DFT results

When AgPSe [Pnma] is calculated with r2SCAN with spin-orbit coupling, the signed inversion gap at the r2SCAN level (positive if normal, negative if inverted) is -0.23 eV.
We ran r2SCAN with spin-orbit coupling on orthorhombic Sr2Ge [Pnma] and found that its signed inversion gap at the r2SCAN level (positive if normal, negative if inverted) is 0.66 eV.
When AsGa is calculated with r2SCAN with spin-orbit coupling, the signed inversion gap at the r2SCAN level (positive if normal, negative if inverted) is 0.94 eV.
When Au2Mg7Sn [R-3m, No. 166] is calculated with r2SCAN with spin-orbit coupling, the signed inversion gap at the r2SCAN level (positive if normal, negative if inverted) is -0.16 eV.
We ran r2SCAN with spin-orbit coupling on As4GeTe7 [P-3m1, No. 164] and found that its signed inversion gap at the r2SCAN level (positive if normal, negative if inverted) is -0.17 eV.
When S5Sn6 [C2/m, No. 12] is calculated with r2SCAN with spin-orbit coupling, the signed inversion gap at the r2SCAN level (positive if normal, negative if inverted) is 0.65 eV.
When AlGeTe3 [P-31m, No. 162] is calculated with r2SCAN with spin-orbit coupling, the signed inversion gap at the r2SCAN level (positive if normal, negative if inverted) is 1.28 eV.
When β-As2Te3 [R-3m] is calculated with r2SCAN with spin-orbit coupling, the signed inversion gap at the r2SCAN level (positive if normal, negative if inverted) is 0.39 eV.
We ran r2SCAN with spin-orbit coupling on In2GeS [I-42d] and found that its signed inversion gap at the r2SCAN level (positive if normal, negative if inverted) is 0.40 eV.
We ran r2SCAN with spin-orbit coupling on BeZnSi2As4 [I-4] and found that its signed inversion gap at the r2SCAN level (positive if normal, negative if inverted) is 1.35 eV.
We ran r2SCAN with spin-orbit coupling on ScInTe3 [R3m] and found that its signed inversion gap at the r2SCAN level (positive if normal, negative if inverted) is 0.82 eV.
When Ga2InTe3 [C2/m, No. 12] is calculated with r2SCAN with spin-orbit coupling, the signed inversion gap at the r2SCAN level (positive if normal, negative if inverted) is 1.29 eV.